Computed values

PBEsol run on Ga2NAs in R3m, no. 160, (11-20)-oriented surface, 3.6 Å thick layer finished: computed Eg (direct) = 2.200 eV
HSE06 run on In3AlN3P in P3m1, no. 156, (11-20)-oriented surface, 3.5 Å thick layer finished: computed Eg (direct) = 2.527 eV